Calculated properties

Formula  Space group  System  Theory  Remark  Result
gas-phase dissociative ionization e⁻ + Ni(CO)2(NMe3) → Ni(CO)2 + NMe3⁺ + 2 e⁻  -  -  PBE0-D3(BJ)//ωB97X-D3(BJ)  not checked against measurements  thermochemical onset at 0 K 8.57 eV
reaction of HF with Ge(GeH3)(SiH3)(OH)–SiH3 (model compound for SiGe) that cleaves the Ge–Si linkage in aqueous solution  -  extra explicit H2O: 3, etchant: 1 mol/L, pathway: direct, no adduct  LC-ωPBE-D3(BJ)/SMD//B3LYP-D4  this method missed its lab check  ΔG(separated reactants → reactant complex) at 25 °C 15.7 kJ/mol; transition-state free energy at 25 °C for germanium–fluorine bond formation, germanium–silicon bond cleavage and 2 hydrogen transfers, referenced to infinitely separated reactants 165.2 kJ/mol; Gibbs free energy change from the separated reactants to the product complex at 25 °C -1.4 kJ/mol
4H-silicon carbide  -  In dopant on a C site, 4H polytype, -1 charge state at the carbon h site  r2SCAN meta-GGA  -  off-centre shift of indium relative to the lattice site 0.01 Å
second transition state in the aqueous cleavage of the Al-N bond of Al(OH)2(H2O)-NHAl(OH)2(H2O) (a cluster model of AlN) by two HF  -  3 further explicit waters, etchant at 1 mol/L, its parts already together, a path on which the metal first binds the new group; at this point: Al-F forms  B3LYP-D4/C-PCM  -  Al–N(leaving group) distance 1.925 Å; imaginary-mode frequency νi (magnitude) 135 cm⁻¹; incipient Al–F bond length 2.688 Å; ∠(forming bond, bond to LG) 163 °
Rh (rhodium)  Fm-3m  Cu dissolved  RPBE on r2SCAN geometries  the same calculation in r2SCAN missed its lab check on differences between solutes  equilibrium activation energy for diffusion by the vacancy mechanism, relative to its most stable site 3.26 eV
gas-phase dissociative electron attachment e⁻ + SiMe3(CF3) → SiMe3 + CF3⁻  -  -  B2GP-PLYP-D3(BJ)//ωB97X-D3(BJ)  not checked against measurements  thermochemical onset at 0 K 2.28 eV
(532)[-111] Σ19 symmetric tilt GB in CsCl-structured RuAl  -  -  RPBE  not checked against measurements; may depend on the cell's size  EGB 1.299 J m⁻²
N_O in amorphous Ga-Zn oxide (Ga:Zn = 2:1)  -  O site, originally CN = 3 with r(O–Ga) = 1.87, 1.90, 1.94 Å  HSE06 hybrid DFT  a learned potential made the glass; not checked against measurements, and a related check on crystals missed; one site in one model  reaction energy Er for occupying the vacant O site from ½N2 (charge state going from 0 to -1, electron chemical potential at the CBM, negative if downhill) -1.43 eV; reaction energy Er for occupying the vacant O site from ½N2 (charge state going from +2 to -1, electron chemical potential at the CBM, negative if downhill) -2.75 eV
gas-phase dissociative ionization e⁻ + Si(NMe2)2(OEt) → Si(NMe2)(OEt) + NMe2⁺ + 2 e⁻  -  -  ωB97M-V//ωB97X-D3(BJ)  not checked against measurements; a ground state's spin is unsure; the ion is taken intact, though it has a lower isomer  thermochemical onset at 0 K 10.55 eV
Ir (iridium)  Fm-3m  migration of a substitutional Sb impurity atom into a neighboring V_Ir, hop length 2.72 Å, hop vector (0, 0.5, 0.5) in units of the lattice vectors a, b, c  PBEsol + a wind-force scattering model  the same calculation in r2SCAN missed its lab check; its sign is often wrong in transition metals  wind effective valence times resistivity, K, with the current parallel to the atomic jump (negative sign for a wind force along the electron flow) 81 uOhm cm
TiSi2 (titanium disilicide)  Fddd  C54 structure, axes b < a < c, in biaxial tension in (010), equal strains in the plane, free along its normal  RPBE  past the first instability in r2SCAN  true stress averaged over the two in-plane directions at ε_biax = 10% 18.6 GPa; true stress averaged over the two in-plane directions at ε_biax = 12% 19.3 GPa; true stress averaged over the two in-plane directions at ε_biax = 14% 19.5 GPa; true stress averaged over the two in-plane directions at ε_biax = 16% 19.4 GPa; true stress averaged over the two in-plane directions at ε_biax = 18% 19.1 GPa
the gas-phase reaction SnH3(OiPr) → SnH4 + Me2CO  -  -  ωB97M(2)//PBE0-D3(BJ)  not checked against measurements  HTS − H_reactants at 298 K, single step 209.3 kJ/mol
[Ti(H3SiO4)2(H2O)4]²⁺ in aqueous solution  -  octahedral, singlet, ligand bound by 2 O, protonated at O ×6; ligand, in any protonation state: silicate  B3LYP-D4/C-PCM with no outer waters  -  interatomic distance from Ti to the ligand's O donor atom 1.789 Å; distance from Ti to the nearest coordinated water oxygen 2.053 Å; longest Ti–OH2 bond length 2.109 Å
ZrO2  Pca21  interstitial Co, with the pure elements as reservoirs  HSE06 hybrid DFT  a lower state may be missing; a hybrid suits this metal reservoir poorly; not checked against measurements  defect formation enthalpy with the Fermi energy at midgap 1.75 eV; equilibrium charge state for a mid-gap Fermi level 2 e; E_f(q = +4, EF = E_VBM) -5.75 eV; E_f(q = +3, EF = E_VBM) -5.49 eV; E_f(q = +2, EF = E_VBM) -3.77 eV; E_f(q = +1, EF = E_VBM) -0.90 eV
interfacial O at coincident Mo(110)/3C-SiC(111) (Si-terminated)  -  most stable interstitial configuration, interfacial area of 0.84 nm² per solute, 6:5 surface-cell matching, rotated 19.5°, strains of 2.3% and 0.2% applied to SiC  r2SCAN meta-GGA  not checked against measurements; an idealized interface, with no sites tried inside the SiC  ΔE_seg from a bulk Mo interstitial site (negative = attractive) -2.41 eV
monoclinic (P21/c) Hf0.5Zr0.5O2 with Al on 12.5% of the cation sites and Ta on 12.5% of the cation sites  -  stress-free, one quasi-random Hf12Zr12Al4Ta4O64 cell  r2SCAN meta-GGA  -  orientationally averaged static dielectric constant, clamped cell 20.2; smallest principal static relative permittivity, strain-clamped 17.2; intermediate principal low-frequency dielectric constant at constant strain, ionic plus electronic 20.7; ε_max^S (static, largest principal value) 22.6
initially bare Mo(110), after adsorbing 1.2 F per nm²  -  reaction F(g) → F(surface), 0.84 nm² cell  rev-vdW-DF2//r2SCAN+rVV10  r2SCAN+rVV10 missed its lab check  mean differential reaction energy over the range from zero to this coverage -5.19 eV
the transition state of the gas-phase reaction Hf(CH3O)(MeCp)2(CH3) + SiH3NHSiH3 → Hf(N(SiH3)2)(CH3O)(MeCp)2 + CH4  -  singlet path; second reactant: a molecular model of an imide bridge; surface modeled: silicon nitride  ωB97X-D3(BJ)  -  MBO of the extra O–Si bond between the two reactants 0.38; q_Hirshfeld (first reactant fragment) 0.33 e
boron interstitial embedded in the layer of an unsupported 2H-MoTe2 monolayer  -  -  HSE06 hybrid DFT  such sites, shapes and spins missed their lab check  M_tot (spin only, q = -1) 0.0 Bohr magnetons; distance from B to the nearest Mo atom, charge state q = -1 2.25 Å; QB(B) at q = -1 -0.25 e
clean tungsten (110) surface  -  ordered monolayer of the thiol C12H23F3S (R-SH → RS* + ½ H2, R = 12,12,12-trifluorododecyl), molecules packed at 4.72 per nm², 1 to a cell  r2SCAN+rVV10 on rev-vdW-DF2 geometries  this kind of calculation missed its lab check; such changes were mostly too negative  change in work function after coating (Δφ) -0.91 eV
electron-impact fragmentation of WCl3(OH) gas into the positive ion WCl3⁺ and the negative ion OH⁻  -  -  CCSD(T)//ωB97X-D3(BJ)  not checked against measurements; a ground state's spin is unsure  thermochemical onset at 0 K 10.59 eV
pristine Ru(0001)  -  reaction Ru(dmbd)(CO)3 → Ru(dmbd)(CO)2* + CO* (Ru(dmbd)(CO)3 = tricarbonyl(2,3-dimethylbutadiene)ruthenium) at a full inhibitor layer of (dimethylamino)trimethylsilane (bound by SiMe3(NMe2) → SiC5H14N* + ½ H2; 1.9 per nm²), less one molecule per cell,, lateral cell area: 1.57 nm²  optB88-vdW//r2SCAN+rVV10  not checked against measurements  reaction energy before product desorption, relative to the separated reactants -3.87 eV
InGaZnO4 (IGZO)  P2/m  Li dopant on a Zn site next to a Sn dopant on an In site, ordered cation arrangement, most stable geometry at each charge q  HSE06 hybrid DFT  not checked against measurements  relaxation volume in charge state 0 -4.1 Å3; rate of change of formation energy with (001) in-plane biaxial tensile strain at charge 0 55 meV/%; strain derivative of the defect formation energy under uniaxial tension along [100], charge state 0 16 meV/%
O at the fcc Cu Σ27(115)[1-10] symmetric tilt grain boundary  -  1 solute atom per 1.00 nm²  GGA-PBEsol  only its sign in r2SCAN was checked against measurements  change in ideal work of separation per segregant atom, Rice-Wang thermodynamic model, segregant at its most favourable site on either fracture surface (negative if embrittling) -1.59 eV
hydroxylated wurtzite ZnO(0001) (5.6 bridging OH/nm²) with 3.7 OH/nm² exchanged for Cl  -  lateral cell area of 1.08 nm²  r2SCAN+rVV10  the polar slab has an unscreened field  q_Cl from Bader charge analysis, averaged over added Cl with 2 Zn in the first coordination shell -0.66 e; ⟨d(Cl–Zn)⟩ for added Cl bonded to 2 Zn 2.434 Å
amorphous Hf2Si2O5N2  -  reaction Si-N + H2O → Si-OH + H-N of one molecule with one Si-N bond, at one 1.7 Å bond picked as typical, with the attacked Si bonded to 2 O and 2 N, and the leaving N to 3 Si at angles of 122° and 123° to the bond  transition-state theory on r2SCAN+rVV10  not checked against measurements; a learned potential made the glass; other bonds change too; the search is unsure in glasses with a metal; the highest of 2 saddles; rough, as the saddle's unstable mode wasn't resolved; the attacked bond doesn't fully break; a higher saddle may lie on the way; no tunnelling or back reaction  reaction rate per bond at 400 °C in equilibrium with a gas reservoir at 1 bar (log10 of the value in s⁻¹) -7.8; reaction rate per bond at 900 °C in equilibrium with a gas reservoir at 1 bar (log10 of the value in s⁻¹) -0.6
diffusion of the Si self-interstitial along the coincidence interface of B20 CoSi(001) with Ru(0001)  -  coincidence lattice with 5:15 surface cells, θ = 11.6°, ε(Ru) = 2.5%, -1.4%  r2SCAN meta-GGA  this method missed its lab check; an idealized interface; the host has moments that may be an artifact; not relaxed in its magnetic state; the defect's lowest form includes an antisite, and might come apart; the interface was relaxed in a higher electronic state  segregation energy referenced to the identical defect in bulk CoSi (negative values favor segregation) -5.00 eV
gaseous AlCl3(C2H4)⁻  -  doublet, anion of: trichloro(ethylene)aluminium  ωB97X-D3(BJ)  -  zero-point energy correction 1.500 eV
α-Al2O3(0001), hydroxylated, 15.3 bridging OH groups/nm²  -  reaction O-MoF5* + H2O → O-MoF4(OH)* + HF (co-reactant's ligand exchange; following O-H* + MoF6 → O-MoF5* + HF; the grafted Mo is bonded to one O of the surface), 1.37 nm² slab cell  transition-state theory on rev-vdW-DF2//r2SCAN+rVV10  r2SCAN+rVV10 missed its lab check on barriers; the saddle may be that of another motion  log10 of the rate constant in s⁻¹ from the adsorbed state at 300 °C 3.3; log10 of the rate constant in s⁻¹ from the adsorbed state at 400 °C 4.3
tetragonal (P42/nmc) HfO2 with Ce on 12.5% of the cation sites  -  clamped to the polar phase's (001) plane at +2% biaxial strain, in its own lowest orientation, one quasi-random Hf28Ce4O64 cell  r2SCAN+rVV10  the tetragonal cell is distorted, and is tetragonal only on average  mean Ce charge state from Bader partitioning, positive for electron loss 2.41 e; mean Hf charge state from Bader partitioning, positive for electron loss 2.72 e; mean O charge state from Bader partitioning, positive for electron loss -1.34 e
atomic H adsorbed on Al-terminated θ-CuAl2(001) precovered with 9.6 Cl per nm²  -  simulation cell of 1.46 nm² in the surface plane  rev-vdW-DF2  the surface itself rearranges; the layer has a lower arrangement that the search missed; may include a further rebuilding of the surface  ΔΦ_ads -0.01 eV; highest harmonic vibrational frequency of the adsorbate 1160 cm⁻¹
monoclinic (P21/c) ZrO2 with Pb on 3.12% of the cation sites and compensating vacancies on 1.56% of the O sites  -  stress-free, one quasi-random Zr31PbO63 cell  DFT-LDA  not checked against measurements  tr(ε∞)/3 5.39